First-principles data

PET-MAD-S 1.6 (machine-learned potential) run on SiSn (Pmma), -3.6% biaxial strain in the (100) plane, other dimensions held (remark: without LO-TO splitting) finished: highest zone-center phonon frequency = 462 cm-1
mBJ run on ordered LiAl0.5In0.5Te2 (I-4) finished: mean electron effective mass = 0.62 m_e
PET-OMAD-S (machine-learned potential) run on N8 Si3 Zr3 (P-6) finished: shear modulus (Hill average) = 29.12 GPa, Young's modulus (Hill average) = 80.63 GPa, elastic constant C11 = 139.6 GPa, elastic constant C12 = 118.8 GPa, elastic constant C13 = 60.77 GPa, elastic constant C33 = 306.6 GPa
r2SCAN+D3(BJ) run on Cd1 O2 Sn1 (P21/m), in the unit cell of SnZnO2 (remark: doubtful) finished: hole mass (harmonic mean over directions) = 1.048 m_e
DFT (LDA) run on MgCl2 (Pnnm) (remark: without LO-TO splitting) finished: highest zone-center phonon frequency = 328 cm-1
DFT-PBEsol run on beta-NiMn, in the unit cell of NiAl finished: net magnetic moment = 2.14 μB/atom
hybrid DFT (HSE06) run on F2 Sn1 (P41212), +1.6% strain along [100], no Poisson relaxation (remark: doubtful: it includes the strain energy of another functional's geometry) finished: energy relative to the unstrained cell = 1.043 meV/atom
DFT (r2SCAN) run on ordered In0.5GaAl0.5Se3 (R3), -3% axial strain in the [0001] direction finished: computed smallest direct gap = 0.463 eV